Compound; Space group; Theory; V/N [Å³ per atom]
Hf2VTe4; C2/m; r²SCAN+rVV10; 25.6
Zn-Ga-Sn compound ZnGa2Sn; Cmcm, orthorhombic; r2SCAN meta-GGA; 19.9
Ti-V compound Ti2V; Cmmm, orthorhombic; r2SCAN meta-GGA; 16.6
C26H32N2O13; C2, monoclinic; r²SCAN+rVV10; 9.2
NbO2F; P2_12_12_1, orthorhombic; r2SCAN meta-GGA; 12.9
Cu-In compound Cu2In3; P-3m1, trigonal; r2SCAN meta-GGA; 19.3
Ba-Sr-Pt-Ga compound BaSrPt2Ga2; P-3m1, trigonal; r2SCAN meta-GGA; 25.4
MgAg2Au2Ga; Pmc21; r2SCAN meta-GGA; 17.6
UHICl; R3m, rhombohedral; r²SCAN+rVV10; 24.8
strontium manganese ruthenium oxide Sr10MnRu4O20; I4/mmm, tetragonal; r²SCAN+U; 13.6
Mg-Pd compound Mg8Pd; I4/mmm, tetragonal; r2SCAN meta-GGA; 20.6
Ta3Nb4Mn; P4/mmm; r2SCAN meta-GGA; 17.4
barium tin germanide Ba2SnGe3; Fmmm, orthorhombic; r2SCAN meta-GGA; 30.8
copper gold tin telluride CuAu2SnTe4; I-42m, tetragonal; r²SCAN+rVV10; 29.8
CoNpI6; C2/m; r²SCAN+U+rVV10; 39.4
Ca-La-Y compound CaLa4Y; P4/mmm, tetragonal; r2SCAN meta-GGA; 38.2
Ta-Mo compound Ta7Mo; R-3m, rhombohedral; r2SCAN meta-GGA; 17.7
TaNb4B6; Cmmm; r2SCAN meta-GGA; 10.8
Na2ZnMn2O6; C2/m; r²SCAN+U; 10.9
thallium zirconium fluoride Tl2ZrF6; P4_2/mnm, tetragonal; r2SCAN meta-GGA; 21.4
Pd7Pt4Ag; P-3m1; r2SCAN meta-GGA; 15.2
magnesium silver germanide Mg5Ag6Ge; Immm, orthorhombic; r2SCAN meta-GGA; 17.9
TlPuBr6; R-3; r²SCAN+rVV10; 32.8
Sr-Au-Zn compound SrAu2Zn5; Immm, orthorhombic; r2SCAN meta-GGA; 19.0